{"formula": "Co", "sg": "Fm-3m", "case": "kink in a densely packed, square-faceted step of type A on the (111) facet, from the unreconstructed (9 7 13) vicinal surface, kink spacing 6.1 Å, terrace width 8.2 Å", "xc": "RPBE on rescaled PBEsol geometries", "remark": "the same calculation in r2SCAN+rVV10 missed its lab check", "kink formation energy [meV]": 148, "mean distance between thermal kinks (estimated at 25 °C for independent kinks) [nm]": 40, "mean distance between thermal kinks (estimated at 200 °C for independent kinks) [nm]": 4.9, "mean distance between thermal kinks (estimated at 400 °C for independent kinks) [nm]": 1.8}